formula, space group, system, method, remark, result
hexagonal La2PtSe, "P6_3/mmc, no. 194", -, DFT (r2SCAN), -, density of states within about 0.4 eV of the Fermi level 0.633 states/eV per atom
monoclinic Ba3Pd7In2, "C2/m, no. 12", -, r2SCAN+SOC, -, density of states within about 0.4 eV of the Fermi level 0.419 states/eV per atom
Rh3Si, I4/mcm, -, DFT-PBEsol, -, density of states within about 0.4 eV of the Fermi level 0.845 states/eV per atom
orthorhombic PuOsB4, "Cmmm, no. 65", -, optPBE-vdW, not the ground state, density of states within about 0.4 eV of the Fermi level 0.818 states/eV per atom; spin polarisation near the Fermi level 69.85 %; largest spin moment on one atom 4.539 μB
trigonal CoAl6Si2, "P31m, no. 157", "neutral Al vacancy (12-fold site), 27-atom cell", SCAN+rVV10, -, density of states within about 0.4 eV of the Fermi level 0.310 states/eV per atom
orthorhombic Ca2CuZn4Ge3, "C222, no. 21", "Si-for-Ge substitution (4-fold site), 1 in 9", hybrid DFT (HSE06), -, density of states within about 0.4 eV of the Fermi level 0.216 states/eV per atom
Ba2Ag4Ga3Al, C222, "neutral Al-on-Ag antisite (site 1 of 3), 30-atom cell", hybrid DFT (HSE06), -, density of states within about 0.4 eV of the Fermi level 0.469 states/eV per atom
Pd3MnPtNi7, Pmm2, -, DFT (r2SCAN), -, density of states within about 0.4 eV of the Fermi level 0.960 states/eV per atom; spin polarisation near the Fermi level -67.00 %; largest spin moment on one atom 3.937 μB
Sc6Ag5AuAl6, P3, -, HISS, -, density of states within about 0.4 eV of the Fermi level 0.238 states/eV per atom; energy of mixing from ScAuAl and ScAgAl in the P-62c structure -5.717 meV/atom
tetragonal WMo2Cr, "P4mm, no. 99", "Ta-for-W substitution, 1 in 8", SCAN+rVV10, -, density of states within about 0.4 eV of the Fermi level 0.543 states/eV per atom
ScRhCoIn, F-43m, -, r2SCAN+rVV10, -, density of states within about 0.4 eV of the Fermi level 0.383 states/eV per atom
trigonal TaSi2, "P3_212, no. 153", "Co-for-Ta substitution, 1 in 9", hybrid DFT (HSE06), -, density of states within about 0.4 eV of the Fermi level 0.236 states/eV per atom